## zincblende GaP, defect pair of nitrogen replacing phosphorus and a gallium vacancy
r2SCAN results
remark: N_P–v_Ga can rearrange into a lower defect
charge-state transition level (−/0) referenced to the VBM: 0.10 eV
charge-state transition level (2−/−) referenced to the VBM: 0.58 eV
charge-state transition level (3−/2−) referenced to the VBM: 0.85 eV

## Al2As4Sr3 (No. 15), strontium vacancy, site 8f at 0.12 0.37 0.54
r2SCAN+rVV10 with HSE06 band edges results
remark: further charges may be stable
charge-state transition level (2−/−) referenced to the VBM: 0.17 eV
charge-state transition level (2−/−) under the CBM: 1.61 eV

## BaKO7Si2Y (No. 14), magnesium replacing yttrium
r2SCAN with HSE06 band edges results
remark: further charges may be stable
charge-state transition level (−/0) referenced to the VBM: 1.80 eV
charge-state transition level (−/0) under the CBM: 4.69 eV

## antiperovskite BiCa3N, bismuth self-interstitial
r2SCAN with HSE06 band edges results
charge-state transition level (−/0) referenced to the VBM: 0.20 eV
charge-state transition level (−/0) under the CBM: 0.85 eV